First-principles data

Compound  Case  Method  Remark  Unit cell parameter a [Å]  Unit-cell edge length b [Å]  c-axis lattice constant [Å]  V_cell/Z [Å3]  Mean metal–anion–metal bridging angle between octahedra [degrees]
superlattice of alternating (111) layers of perovskite SrTiO3 and BaTiO3  R3m structure, 1/1 cation layers per period, no external stress, a ≤ b ≤ c in pseudocubic notation  LDA  not checked against measurements  3.903  3.903  3.903  59.45  175.9